Simulation summary

| Compound | Symmetry | Theory | Magnetic moment [μ_B/atom] |
|---|---|---|---|
| tetragonal FeCrTeO₆ | P4₂nm | r2SCAN+U | 0.2 |